Computed values

clean (0001) face of Al₂O₃ in the alpha phase, surface O atom (bonded to 3 Al, and to Zn of the adsorbate; 0.2 Å below the adsorbate-free surface's top heavy atom) beside intact adsorbed ZnEt2, surface coverage 0.73 nm⁻² | r²SCAN+rVV10 (remark: at best metastable, as a reacted form is lower) | shortest O–Al bond length 1.77 Å | largest bonded O–Al distance 1.92 Å | surface–adsorbate O–Zn bond length 1.95 Å